Formula  Space group  Method  Result
Tl2Be3S4  Ibam  DFT (r2SCAN)  density 5.37 g/cm3; energy relative to the most stable decomposition products 66 meV per atom; E_coh per atom 3.94 eV per atom
Ag2Sr9As2S7  R-3m  DFT-PBE  ΔH_f -1.74 eV per atom